First-principles data

compound  case  theory  remark  transition level above valence band of monolayer MoS2 (+3/+2) [eV]
an O vacancy with 2 N in place of 2 O beside it near the interface of amorphous Al2O3 on monolayer MoS2  1.5 Å into the amorphous Al2O3 from interface 1  TASK  one site in one model; a metastable level in HSE06; includes a wider rearrangement of the stack; its depth differs with its charge; the same calculation in HSE06 missed its lab check  0.42